Compound; System; Functional; Isotropic hyperfine parameter a for ¹¹B [MHz]; Axial part b of the boron-11 hyperfine tensor (where A∥ = a + 2b) [MHz]; e²qQ/h for ¹¹B [MHz]; Site spin magnetisation (Voronoi-cell integration) [electrons]
c-boron nitride; boron-site nickel, charge -1, spin 1, about Cs symmetry, nucleus: B with 4 N at 1.51 to 1.59 Å, 2.59 Å from the atom with the most spin, mean of 2 alike; DD-PBE0 on HSE06 geometries; -1.69; 1.16; -0.59; 0.003